First-principles data

HISS gives an O vacancy with added N near the interface of amorphous HfO2 on amorphous InGaZn4O7 (0.2 Å into the amorphous HfO2 from interface 1) (remark: one site in one model; the defect moves or rebonds away from this site; a lower structure may be missing; the passivant doesn't stay bonded at the defect; a nearby site is lower; a lower state of another sort isn't counted; includes a wider rearrangement of the stack; not checked against measurements) an energy released on binding a free N atom, with the Fermi level at the valence-band maximum of amorphous InGaZn4O7 of 9.11 eV and a detachment energy of nitrogen as a free atom when the Fermi level lies at midgap of amorphous InGaZn4O7 of 4.02 eV. LAK on r²SCAN geometries predicts that an O atom (bonded to 2 In and 1 Zn; to 3 In and 1 Zn without the defect; 1.72 Å from the defect) at an O vacancy (charge +2; the missing O was bonded to 2 In, 1 Ga and 1 Zn; nearest metals Zn at 2.3 Å, In at 2.5 Å, In at 2.7 Å, Ga at 2.9 Å and In at 3.1 Å) in amorphous oxide with a metal composition of In:Ga:Zn = 3:1:1 (remark: such values missed their lab check; a learned potential made the glass; the sign means little, as η is near 1) has a C_Q(¹⁷O) of 2.48 MHz.